First-principles data

glassy InGaZnO$_4$, O atom (bonded to 2 In and 1 Ga; 3.20 Å from the defect) at interstitial H (charge -1; as H on metal; nearest metals Ga at 1.8 Å, In at 1.9 Å, Ga at 2.7 Å, Zn at 3.0 Å and In at 3.1 Å) by r²SCAN (remark: such values missed their lab check; a learned potential made the glass; usually not the lowest form at this charge) → quadrupole coupling C_Q of ¹⁷O 6.21 MHz, field-gradient asymmetry η 0.41